Simulation summary

When an O atom (bonded to 2 In, 1 Ga and 1 Zn; 3.68 Å from the defect) at interstitial H (charge -1; as H on metal; nearest metals Zn at 1.7 Å, Zn at 1.7 Å, Zn at 2.6 Å, Zn at 2.8 Å and Zn at 3.3 Å) in InGaZnO₄ (amorphous) is calculated with r²SCAN (remark: not checked against measurements; a learned potential made the glass; usually not the lowest form at this charge; includes a lasting rearrangement of the glass; without the cell's charged background, about 0.2 eV higher per unit of positive charge; with the core hole its sign may differ), the initial-state O 1s binding-energy shift (relative to its element's mean in the defect-free film) is 0.39 eV and the initial-state O 1s binding-energy shift (relative to the same atom without the defect) is 0.08 eV.